Simulation summary

GGA-PBEsol run on Ca8LiPd3 (P422) finished: lowest zone-center optical phonon frequency (negative if imaginary) = 29.05 cm^-1
GGA-PBEsol run on GaInAl2O6 (No. 164) finished: long-wavelength refractive index n∞ averaged over polarisation directions = 1.984, ne − no = -0.072
GGA-PBEsol run on CaAgRhH6 (No. 216), uniaxial strain ∥ [001]: +0.75% finished: E_strained − E_unstrained = 0.118 meV atom⁻¹, applied uniaxial stress (σ > 0 for tension) = 0.555 GPa
GGA-PBEsol run on Hg3SSeTe (No. 8) finished: K0 = 50 GPa
GGA-PBEsol run on BaSrMgP2 (No. 8) (remark: doubtful) finished: static k value = 16.5
HSE run on MgCu2SiSeTe3 (No. 8) finished: atomic volume = 26.5 Å³ per atom
GGA-PBEsol run on CsVSe3 (No. 20) finished: E_f = -0.89 eV per atom
GGA-PBEsol run on V2GaN (No. 166) finished: E_f = -0.84 eV per atom